DFT results

Formula & Space group & Theory & Shear modulus [GPa] & Young's modulus [GPa] & Poisson ratio & Density [g/cm³] & Hydrostatic bulk modulus [GPa] & Universal anisotropy index \\
\hline
Fe$_{2}$NiPd & No. 123 & r²SCAN & 75.3 & 199 & 0.32 & 9.22 & 183 & 1.6 \\